[r²SCAN ΔSCF] amorphous InGaZnO4 generated with a cooling rate of 270 K/ps, In atom (with a share of the trapped electrons; neighbours O at 2.12, 2.15, 2.26 and 2.54 Å; nearest metal Zn at 2.72 Å; 1.92 Å from the defect) at an O vacancy (charge 0; the missing O was bonded to 2 In and 1 Zn; nearest metals Zn at 1.7 Å, In at 1.9 Å, In at 2.4 Å, Zn at 2.9 Å and Zn at 3.1 Å) (remark: not checked against measurements; a learned potential made the glass): ΔE_B(In 3d) with respect to the pristine-film In average = -0.45 eV
[LAK ΔSCF on r²SCAN geometries] amorphous indium gallium zinc oxide with an atomic ratio of In:Ga:Zn = 4:1:1, In atom (neighbours O at 2.09, 2.14, 2.23, 2.28 and 2.29 Å; H at 2.02 Å; nearest metal Zn at 3.14 Å; 2.02 Å from the defect) at an O vacancy holding one H (charge +1; as H on metal; the missing O was bonded to 3 In and 1 Ga; nearest metals In at 2.2 Å, In at 2.2 Å, In at 2.3 Å, Ga at 2.4 Å and In at 3.1 Å) (remark: not checked against measurements; a learned potential made the glass; without the cell's charged background, about 0.2 eV higher per unit of positive charge): ΔE_B(In 3d) with respect to the pristine-film In average = 0.15 eV